First-principles data

- MgTiTa2O8 in C2: r²SCAN lattice constant a 6.604 Å, lattice constant b 10.52 Å, lattice constant c 4.844 Å